Crystal & Symmetry & System & Theory & Remark & Result \\
\hline
monoclinic gallium oxide & - & H–Li defect pair (H_i–Li_Ga), on Ga bonded to 4 O at 1.84 Å on average, magnetization 2 μB per cell at charge +1 and 1 μB per cell at charge 0 & r²SCAN & the host also self-traps holes; such energies were too low in their lab check & E_abs for hole photoemission to the valence band from q = +1 (vertical) 1.16 eV \\
theta-Al2O3 & C2/m & F on O's site, on the O site with 3 Al neighbours at a mean 1.79 Å, net spin 1 μB at charge 0 and 0 μB at charge -1, in a metastable form at charge -1 & HSE06 & one charge is never the lowest (negative U); such energies were too low in their lab check & vertical optical ionization energy, electron to the conduction band, initial charge state -1 2.64 eV; vertical optical emission energy, defect to valence band, charge -1 before capture 3.94 eV \\
diamond cubic silicon & Fd-3m, No. 227 & C–Sb defect pair (C_i–Sb_Si), μ_tot(q = 0) = 1 μB, μ_tot(q = -1) = 0 μB & DD-r²SCAN & such values missed their lab check & vertical optical ionization energy, electron to the conduction band, initial charge state -1 0.28 eV; vertical optical emission energy, defect to valence band, charge -1 before capture 0.87 eV \\
monoclinic HfO2 & P21/c & interstitial W, net spin 1 μB at charge -1 and 0 μB at charge -2 & r²SCAN & such energies were too low in their lab check & vertical optical ionization energy, electron to the conduction band, initial charge state -2 1.02 eV \\